Computed values

formula	symmetry	system	method	result
ordered Ga₀.₅Al₀.₅As₀.₅Sb₀.₅	R3m	-0.8% biaxial strain in the (0001) plane	DFT-PBE	lattice parameter along the a axis 4.188 Å; unit-cell parameter c 20.81 Å; mass density 4.624 g/cm³; ⟨dNN⟩ 2.533 Å; minimum first-shell coordination distance d_min of Ga 2.493 Å; first-shell Ga bond distance (max.) 2.615 Å
Cr₃V₂N₅	R3̄m	at 15 GPa	DFT-PBEsol	lattice parameter along the a axis 2.892 Å; unit-cell parameter c 33.55 Å; mass density 6.725 g/cm³; ⟨dNN⟩ 1.991 Å; ⟨d⟩ from the Cr site to its 6 NNs 2.003 Å
Si₄Ge₂CSn	P3m1	P3m1 order with 31% unlike pairs	DFT-PBEsol	lattice parameter along the a axis 3.774 Å; unit-cell parameter c 12.75 Å; mass density 4.099 g/cm³; ⟨dNN⟩ 2.290 Å
Rb2EuZn7	Cmcm	-	PBE+U	lattice parameter along the a axis 4.709 Å; b lattice parameter 11.29 Å; unit-cell parameter c 20.66 Å
SnCdO₂	P4mm	at 4 GPa	PBE+D3(BJ)	lattice parameter along the a axis 3.926 Å; unit-cell parameter c 3.986 Å; mass density 7.110 g/cm³; ⟨dNN⟩ 2.203 Å; ⟨d⟩ from the Cd site to its 4 NNs 2.244 Å
MgLaLuO₄	I4mm	at 4.5 GPa	DFT-PBEsol	lattice parameter along the a axis 3.769 Å; unit-cell parameter c 11.88 Å; mass density 7.912 g/cm³; ⟨dNN⟩ 2.033 Å; minimum first-shell coordination distance d_min of O 1.885 Å; first-shell O bond distance (max.) 2.248 Å
ordered Hf₀.₅Zr₀.₂₅Ti₀.₂₅O₂	Amm2	-	DFT (LDA)	lattice parameter along the a axis 3.497 Å; b lattice parameter 6.984 Å; unit-cell parameter c 10.16 Å; mass density 8.354 g/cm³; ⟨dNN⟩ 1.996 Å
HfSnO₄	R3̄m	at 7.5 GPa	DFT-PBEsol	lattice parameter along the a axis 3.488 Å; unit-cell parameter c 17.88 Å; mass density 9.552 g/cm³; ⟨dNN⟩ 2.152 Å; minimum first-shell coordination distance d_min of Sn 2.156 Å; first-shell Sn bond distance (max.) 2.230 Å